{"formula": "tetragonal SnO₂(110) on cubic SiC₂N₄(100), fit 2", "xc": "r²SCAN+rVV10 with HSE06 band edges", "valence band offset ΔE_v (positive if lower in SiC₂N₄) [eV]": -1.70, "conduction band offset ΔE_c (positive if lower in SiC₂N₄) [eV]": -4.41}
{"formula": "rhombohedral NaRhO₂(0001) on hexagonal AlN(0001)A", "xc": "r²SCAN+rVV10 with HSE06 band edges", "valence band offset ΔE_v (positive if lower in AlN) [eV]": 0.206, "conduction band offset ΔE_c (positive if lower in AlN) [eV]": -2.19}
{"formula": "orthorhombic InOF(101) on cubic ZrCoBi(110)", "xc": "r²SCAN+rVV10 with HSE06 band edges", "valence band offset ΔE_v (positive if lower in ZrCoBi) [eV]": -2.83, "conduction band offset ΔE_c (positive if lower in ZrCoBi) [eV]": -0.981}
{"formula": "orthorhombic ThSe₂(001) on hexagonal BN(0001)", "xc": "r²SCAN+rVV10 with HSE06 band edges", "valence band offset ΔE_v (positive if lower in BN) [eV]": 2.51, "conduction band offset ΔE_c (positive if lower in BN) [eV]": -1.95}
{"formula": "cubic Y₂Ti₂O₇(110) on cubic GaAs(110)", "xc": "r²SCAN+rVV10 with HSE06 band edges", "valence band offset ΔE_v (positive if lower in GaAs) [eV]": -3.41, "conduction band offset ΔE_c (positive if lower in GaAs) [eV]": -0.209}
{"formula": "orthorhombic CsO(011) on cubic MgS(100)", "xc": "r²SCAN+rVV10 with HSE06 band edges", "valence band offset ΔE_v (positive if lower in MgS) [eV]": 2.99, "conduction band offset ΔE_c (positive if lower in MgS) [eV]": 2.39}
{"formula": "HfO₂(010) [Pbca] on rhombohedral Bi₂Te₂Se(0001)", "xc": "r²SCAN+rVV10 with HSE06 band edges", "valence band offset ΔE_v (positive if lower in Bi₂Te₂Se) [eV]": -2.84, "conduction band offset ΔE_c (positive if lower in Bi₂Te₂Se) [eV]": 2.87}
{"formula": "R3m InSe(0001) on F-43m BeTe(111)A, fit 2", "xc": "r²SCAN+rVV10 with HSE06 band edges", "valence band offset ΔE_v (positive if lower in BeTe) [eV]": -1.35, "conduction band offset ΔE_c (positive if lower in BeTe) [eV]": -2.61}
{"formula": "tetragonal CdGeAs₂(100) on tetragonal TmOI(001)", "xc": "r²SCAN+rVV10 with HSE06 band edges", "remark": "4f levels left out", "valence band offset ΔE_v (positive if lower in TmOI) [eV]": 2.02, "conduction band offset ΔE_c (positive if lower in TmOI) [eV]": -1.54}
{"formula": "rhombohedral CsGeI₃(11-20) on monoclinic As₂Se₃(010)", "xc": "r²SCAN+rVV10 with HSE06 band edges", "valence band offset ΔE_v (positive if lower in As₂Se₃) [eV]": 0.483, "conduction band offset ΔE_c (positive if lower in As₂Se₃) [eV]": -0.414}
{"formula": "cubic ZnAl₂O₄(100) on cubic BaSnO₃(100)", "xc": "r²SCAN+rVV10 with HSE06 band edges", "valence band offset ΔE_v (positive if lower in BaSnO₃) [eV]": -2.14, "conduction band offset ΔE_c (positive if lower in BaSnO₃) [eV]": 1.32}
{"formula": "trigonal BaMg₂As₂(10-11) on orthorhombic Ba₂PdF₆(111)", "xc": "r²SCAN+rVV10 with HSE06 band edges", "valence band offset ΔE_v (positive if lower in Ba₂PdF₆) [eV]": 2.84, "conduction band offset ΔE_c (positive if lower in Ba₂PdF₆) [eV]": 0.393}